Ga7AlTeSe7 (space group P3m1, #156), under uniaxial strain of -1% in the [1-100] direction; rev-vdW-DF2; energy relative to the unstrained cell: 0.702 meV/atom; uniaxial stress, positive in tension: -0.814 GPa